crystal & space group & theory & remark & ΔH$_f$ [eV atom⁻¹] \\
\hline
V$_2$CSn MAX phase & - & optB88-vdW & doubtful: it includes the strain energy of another functional's geometry & -0.38 \\
Ba-Cu-Bi compound BaCuBi & P6$_3$/mmc, hexagonal & PET-MAD-S 1.6 (machine-learned potential) & - & -0.71 \\